short-circuited Ru(0001)/Pca2_1-ZrO2(111)/Ru(0001) heterostructure, 6 cation planes thick, hcp Ru strained to fit the film, abrupt single-domain model, polarization counted from cubic fluorite, polarized from bottom to top, with one O vacancy just under cation plane 6 from the bottom (by its place in the cubic fluorite), on a site that is threefold in the bulk, one per 46 Å², neutral cell by PBEsol on r2SCAN+rVV10 geometries (remark: not checked against measurements) → vacancy formation energy (relative to O2 at 0 K, uncorrected) 4.48 eV